Computed values

[rev-vdW-DF2] AlMe2(OiPr) adsorbed on bare TiN(100), molecular adsorption, coverage 0.86 nm⁻²: shortest O_ads–Ti_surf bond distance = 2.11 angstrom